DFT results

| Crystal | Symmetry | Case | Theory | DOS within ~0.2 eV of E<sub>F</sub> [states/eV per atom] |
|---|---|---|---|---|
| Ti<sub>2</sub>NbN<sub>3</sub> | Immm, orthorhombic | - | PBEsol | 0.422 |
| Co3Al4 | Cm | (010) surface, 4.1 Å film | LDA | 1.329 |